DFT results

DFT (r2SCAN) gives the (011) facet of Ca₂Cu₅Al₅ (Pmmm, no. 47) (terminated by 2 Cu over CuAl₃ and, on the other side, terminated by Ca₂Al₂ over 2 Cu) a mean surface excess energy per unit area of 1.21 J m-2 and a mean surface stress (fxx + fyy)/2 (tension positive) of 0.9 N/m. DFT (r2SCAN) predicts that the (211) facet of cubic BaBiO₃ (Fm3̄m, no. 225) (terminated by half a layer of BaBiO over 2 O) has a mean surface excess energy per unit area of 0.74 J m-2 and a mean surface stress (fxx + fyy)/2 (tension positive) of 1.0 N/m. DFT (r2SCAN) predicts that the (100) facet of TbCu₄Al₈ (I4/mmm, no. 139) (terminated by TbAl₄ over Al and, on the other side, terminated by Al over Al and 4 Cu) has a mean surface excess energy per unit area of 1.11 J m-2 and a mean surface stress (fxx + fyy)/2 (tension positive) of 2.4 N/m. DFT (r2SCAN) gives the (001) facet of NdMn₂Si₂ (I4/mmm, no. 139) (terminated by Nd over Si and, on the other side, terminated by Si over 2 Mn) a mean surface excess energy per unit area of 1.67 J m-2 and a mean surface stress (fxx + fyy)/2 (tension positive) of 0.3 N/m. r2SCAN+rVV10 gives the (100) facet of ordered Sn₀.₂₅Ge₀.₇₅Te (Pmn2₁, no. 31) (terminated by Ge₂Te₂ over SnGeTe₂ and, on the other side, terminated by SnGeTe₂ over Ge₂Te₂) a mean surface excess energy per unit area of 0.31 J m-2 and a mean surface stress (fxx + fyy)/2 (tension positive) of -0.1 N/m. DFT (r2SCAN) predicts that the (0001) facet of Ti₅CuSb₃ (P6₃/mcm, no. 193) (terminated by Ti₂Cu over Ti₃Sb₃ and, on the other side, terminated by Ti₃Sb₃ over Ti₂Cu) has a mean surface excess energy per unit area of 1.46 J m-2 and a mean surface stress (fxx + fyy)/2 (tension positive) of 1.6 N/m. r2SCAN+rVV10 predicts that the (11-1) surface of Ag2Ga2Te3S (C2) (ending in AgTe over Ga and, on the other side, ending in Ag over Te) has a mean surface excess energy per unit area of 0.42 J m-2 and a mean surface stress (fxx + fyy)/2 (tension positive) of 0.6 N/m. DFT (r2SCAN) gives the (001) facet of Ni₂MnGa (I4/mmm, no. 139) (terminated by 2 Ni over MnGa and, on the other side, terminated by MnGa over 2 Ni) a mean surface excess energy per unit area of 2.13 J m-2 and a mean surface stress (fxx + fyy)/2 (tension positive) of 2.3 N/m. DFT (r2SCAN) gives the (001) surface of Fe2AlGe (P4/mmm) (ending in AlGe over 2 Fe and, on the other side, ending in 2 Fe over AlGe) a mean surface excess energy per unit area of 1.89 J m-2 and a mean surface stress (fxx + fyy)/2 (tension positive) of 1.7 N/m. DFT (r2SCAN) predicts that the (100) facet of RuRh₄Al₅ (P4/mmm, no. 123) (terminated by RuRh₄ over 5 Al and, on the other side, terminated by 5 Al over RuRh₄) has a mean surface excess energy per unit area of 3.11 J m-2 and a mean surface stress (fxx + fyy)/2 (tension positive) of 2.0 N/m. r2SCAN+rVV10 gives the (110) facet of ordered AlSb₀.₇₅As₀.₂₅ (P4̄3m, no. 215) (terminated by Al₂SbAs over Al and, on the other side, terminated by Al over 2 Sb) a mean surface excess energy per unit area of 0.78 J m-2, a depth of empty surface states below the conduction band minimum of 0.23 eV and a mean surface stress (fxx + fyy)/2 (tension positive) of 0.6 N/m. DFT (r2SCAN) predicts that the (110) facet of Ta₂P (Pnnm, no. 58) (terminated by Ta₂P over Ta and, on the other side, terminated by P over Ta) has a mean surface excess energy per unit area of 2.44 J m-2 and a mean surface stress (fxx + fyy)/2 (tension positive) of 2.2 N/m. DFT (r2SCAN) gives the (111) surface of ZrCo4Zn (F-43m) (ending in Zn over Co and, on the other side, ending in 3 Co over Zr) a mean surface excess energy per unit area of 2.16 J m-2 and a mean surface stress (fxx + fyy)/2 (tension positive) of 0.9 N/m. DFT (r2SCAN) predicts that the (112̄1) facet of YRhSn (P6̄2m, no. 189) (terminated by RhSn over Y and, on the other side, terminated by 2 Rh over 2 Y) has a mean surface excess energy per unit area of 1.20 J m-2 and a mean surface stress (fxx + fyy)/2 (tension positive) of 1.6 N/m. DFT (r2SCAN) predicts that the (112̄0) facet of langasite-type Sr₃Ga₃TaSi₂O₁₄ (terminated by 2 Sr over 2 O and, on the other side, terminated by Ga over 2 O) has a mean surface excess energy per unit area of 1.46 J m-2 and a mean surface stress (fxx + fyy)/2 (tension positive) of -0.1 N/m. DFT (r2SCAN) predicts that the (100) facet of Mg₄Rh₇P₆ (Im3̄m, no. 229) (terminated by P over Mg₄Rh₂ and, on the other side, terminated by Rh₅P₄ over P) has a mean surface excess energy per unit area of 1.64 J m-2 and a mean surface stress (fxx + fyy)/2 (tension positive) of 2.7 N/m. DFT (r2SCAN) predicts that the (100) surface of LaV2Al20 (Fd-3m) (ending in half a plane of Al over Al and, on the other side, ending in half a plane of Al over 2 Al) has a mean surface excess energy per unit area of 1.25 J m-2 and a mean surface stress (fxx + fyy)/2 (tension positive) of 1.1 N/m. DFT (r2SCAN) predicts that the (101̄2) facet of ScAuGe (P6₃mc, no. 186) (terminated by half a layer of Au over Ge and 2 Sc and, on the other side, terminated by half a layer of Au over Ge) has a mean surface excess energy per unit area of 1.27 J m-2 and a mean surface stress (fxx + fyy)/2 (tension positive) of 1.1 N/m. DFT (r2SCAN) gives the (111) facet of ScPd₂Pb (Fm3̄m, no. 225) (terminated by Sc over Pd and, on the other side, terminated by Pd over Pb) a mean surface excess energy per unit area of 1.25 J m-2 and a mean surface stress (fxx + fyy)/2 (tension positive) of 1.0 N/m. DFT (r2SCAN) predicts that the (101) facet of CaGa₄ (I4/mmm, no. 139) (terminated by Ca over Ga and, on the other side, terminated by Ga over Ga and Ga) has a mean surface excess energy per unit area of 0.80 J m-2 and a mean surface stress (fxx + fyy)/2 (tension positive) of 1.3 N/m. DFT (r2SCAN) predicts that the (111) facet of GdMg₂ (Fd3̄m, no. 227) (terminated by half a layer of Gd over Mg and, on the other side, terminated by half a layer of Gd over 3 Mg) has a mean surface excess energy per unit area of 1.04 J m-2 and a mean surface stress (fxx + fyy)/2 (tension positive) of 0.3 N/m. DFT (r2SCAN) gives the (201) facet of SrVOSe₂ (C2/m, no. 12) (terminated by Se over V and, on the other side, terminated by Se over SrO) a mean surface excess energy per unit area of 0.70 J m-2 and a mean surface stress (fxx + fyy)/2 (tension positive) of 0.5 N/m. r2SCAN+rVV10 predicts that the (010) surface of Mg2CdZn2Se5 (Imm2) (ending in CdSe over ZnSe and, on the other side, ending in ZnSe over MgSe) has a mean surface excess energy per unit area of 0.52 J m-2, an energy of filled surface states above the top of the valence band of 0.18 eV and a mean surface stress (fxx + fyy)/2 (tension positive) of 0.3 N/m. DFT (r2SCAN) predicts that the (110) facet of AgGaSeS (Cc, no. 9) (terminated by S over Ga and, on the other side, terminated by Ag over Se) has a mean surface excess energy per unit area of 0.42 J m-2 and a mean surface stress (fxx + fyy)/2 (tension positive) of -0.1 N/m. r2SCAN+rVV10 predicts that the (103) facet of Ba₂Sc₂Bi₂S (I4/mmm, no. 139) (terminated by Ba (out of Ba₂Sc) over ScS and, on the other side, terminated by Bi over BaSc (out of Ba₂Sc) and Bi) has a mean surface excess energy per unit area of 0.76 J m-2 and a mean surface stress (fxx + fyy)/2 (tension positive) of 0.4 N/m. r2SCAN+rVV10 gives the (100) facet of K₃AuO (Pm3̄m, no. 221) (terminated by KAu over K₂O and, on the other side, terminated by K₂O over KAu) a mean surface excess energy per unit area of 0.33 J m-2 and a mean surface stress (fxx + fyy)/2 (tension positive) of 0.3 N/m. DFT (r2SCAN) gives the (110) facet of Zr₅Al₃ (I4/mcm, no. 140) (terminated by 2 Zr over Al and, on the other side, terminated by Zr₂Al₂ over 2 Zr) a mean surface excess energy per unit area of 1.81 J m-2 and a mean surface stress (fxx + fyy)/2 (tension positive) of 1.6 N/m. DFT (r2SCAN) predicts that the (001) facet of MgIn₂Sn (P4mm, no. 99) (terminated by In over Mg and, on the other side, terminated by In over Sn) has a mean surface excess energy per unit area of 0.40 J m-2 and a mean surface stress (fxx + fyy)/2 (tension positive) of 0.9 N/m. DFT (r2SCAN) gives the (100) facet of half-Heusler MgPdSb (terminated by MgSb over Pd and, on the other side, terminated by Pd over MgSb) a mean surface excess energy per unit area of 1.05 J m-2 and a mean surface stress (fxx + fyy)/2 (tension positive) of 0.6 N/m. DFT (r2SCAN) predicts that the (001) facet of Ba₂SmCu₃O₆ (P4/mmm, no. 123) (terminated by Ba over O and, on the other side, terminated by Cu over 2 O) has a mean surface excess energy per unit area of 1.31 J m-2 and a mean surface stress (fxx + fyy)/2 (tension positive) of 1.7 N/m. DFT (r2SCAN) predicts that the (112̄0) facet of Zr₆TiBi₂ (P6̄2m, no. 189) (terminated by 2 Zr over TiBi₂ and, on the other side, terminated by Zr over 2 Zr) has a mean surface excess energy per unit area of 1.35 J m-2 and a mean surface stress (fxx + fyy)/2 (tension positive) of 0.4 N/m. DFT (r2SCAN) predicts that the (101̄1) facet of mu-Ta₆Fe₇ (terminated by Ta over 2 Fe and, on the other side, terminated by Ta over Fe) has a mean surface excess energy per unit area of 2.95 J m-2 and a mean surface stress (fxx + fyy)/2 (tension positive) of 2.1 N/m.